{"compound": "orthorhombic K2AuBi", "space_group": "Cmcm", "method": "r2SCAN+rVV10", "cell volume per atom [Å³/atom]": 34.2}
{"compound": "trigonal ScMo2Re2C4", "space_group": "P-3m1", "method": "r2SCAN meta-GGA", "cell volume per atom [Å³/atom]": 11.0}
{"compound": "monoclinic MgCdSi", "space_group": "P21/m", "method": "r2SCAN meta-GGA", "cell volume per atom [Å³/atom]": 21.2}
{"compound": "tetragonal MgMn4Ir2Pt5", "space_group": "P4/mmm", "method": "r2SCAN meta-GGA", "cell volume per atom [Å³/atom]": 14.6}